DFT results

gaseous C2H3Cl, name: chloroethylene / B2GP-PLYP-D3(BJ)//ωB97X-D3(BJ) (remark: not checked against measurements; not a one-electron transition, so may not be a spectrum's first strong band; the ion is at best metastable) / anion vertical detachment energy (the anion is in loosely held pieces) 3.83 eV
gaseous Y(MeCp), name: (methylcyclopentadienyl)yttrium / PBE0-D3(BJ)//ωB97X-D3(BJ) (remark: not checked against measurements) / anion vertical detachment energy 0.57 eV
gaseous Ta(OEt)3, name: triethoxotantalum / ωB97M-V//ωB97X-D3(BJ) (remark: not checked against measurements; spin-contaminated; the ion is at best metastable) / anion vertical detachment energy 0.43 eV
gaseous RuF2(NH2), name: amidodifluororuthenium / ωB97M-V//ωB97X-D3(BJ) (remark: not checked against measurements) / anion vertical detachment energy 2.21 eV
gaseous PH(NH2), name: amidohydridophosphorus / CCSD(T)//ωB97X-D3(BJ) (remark: not checked against measurements) / anion vertical detachment energy 0.99 eV
gaseous WOI, name: iodooxotungsten / B2GP-PLYP-D3(BJ)//ωB97X-D3(BJ) (remark: not checked against measurements; a ground state's spin is unsure; probably a little low, as the bonds to iodine come out too short) / anion vertical detachment energy 1.93 eV
gaseous iPr, name: isopropyl radical / ωB97M-V//ωB97X-D3(BJ) (remark: not checked against measurements; more diffuse functions might bind the anion more; the ion is at best metastable) / anion vertical detachment energy 0.15 eV
gaseous SiH2Cl2, name: dichlorosilane (DCS) / r2SCAN-D4//ωB97X-D3(BJ) (remark: not checked against measurements) / anion vertical detachment energy 2.60 eV
gaseous IrO, name: iridium monoxide / r2SCAN-D4//ωB97X-D3(BJ) (remark: not checked against measurements; includes a large, rough spin-orbit shift) / anion vertical detachment energy 2.23 eV
gaseous CF3COMe, name: 1,1,1-trifluoroacetone / CCSD(T)//ωB97X-D3(BJ) (remark: not checked against measurements) / anion vertical detachment energy 0.80 eV
gaseous ReO3H, name: hydridotrioxorhenium / ωB97M-V//ωB97X-D3(BJ) (remark: not checked against measurements; unsure, as CCSD(T) disagrees) / anion vertical detachment energy 2.29 eV
gaseous RuMeF3, name: trifluoro(methyl)ruthenium / PBE0-D3(BJ)//ωB97X-D3(BJ) (remark: not checked against measurements) / anion vertical detachment energy 3.73 eV
gaseous Rh(OMe), name: methoxorhodium / B2GP-PLYP-D3(BJ)//ωB97X-D3(BJ) (remark: not checked against measurements; a ground state's spin is unsure; not a one-electron transition, so may not be a spectrum's first strong band) / anion vertical detachment energy 1.08 eV
gaseous PtO2, name: platinum dioxide / ωB97M-V//ωB97X-D3(BJ) (remark: not checked against measurements; the double hybrid and the other functionals disagree; spin-contaminated) / anion vertical detachment energy 3.21 eV
gaseous RuCl4, name: ruthenium tetrachloride / r2SCAN-D4//ωB97X-D3(BJ) (remark: not checked against measurements) / anion vertical detachment energy 4.32 eV
gaseous CF3OCF=CF2, name: perfluoro(methyl vinyl ether) / ωB97M-V//ωB97X-D3(BJ) (remark: not checked against measurements; spin-contaminated) / anion vertical detachment energy 2.33 eV
gaseous CHClI2, name: chlorodiiodomethane / PBE0-D3(BJ)//ωB97X-D3(BJ) (remark: not checked against measurements; not a one-electron transition, so may not be a spectrum's first strong band) / anion vertical detachment energy (the anion is in loosely held pieces) 3.32 eV
gaseous HfF4(OMe2), name: (dimethyl ether)tetrafluorohafnium / r2SCAN-D4//ωB97X-D3(BJ) (remark: not checked against measurements; the ion is at best metastable) / anion vertical detachment energy 1.71 eV
gaseous NiO2, name: nickel dioxide / ωB97M-V//ωB97X-D3(BJ) (remark: not checked against measurements; the double hybrid and the other functionals disagree; a ground state's spin is unsure; spin-contaminated) / anion vertical detachment energy 3.24 eV
gaseous Ru(allyl)2, name: bis(allyl)ruthenium / PBE0-D3(BJ)//ωB97X-D3(BJ) (remark: not checked against measurements) / anion vertical detachment energy 1.16 eV
gaseous OsBr4, name: osmium tetrabromide / ωB97M-V//ωB97X-D3(BJ) (remark: not checked against measurements) / anion vertical detachment energy 4.44 eV
gaseous Ru(CO)(CNMe), name: carbonyl(methyl isocyanide)ruthenium / B2GP-PLYP-D3(BJ)//ωB97X-D3(BJ) (remark: not checked against measurements; lacks the spin-orbit correction) / anion vertical detachment energy 1.93 eV
gaseous InH3(NMe3), name: trihydrido(trimethylamine)indium / B2GP-PLYP-D3(BJ)//ωB97X-D3(BJ) (remark: not checked against measurements; the ion is at best metastable) / anion vertical detachment energy (the anion is in loosely held pieces) 1.26 eV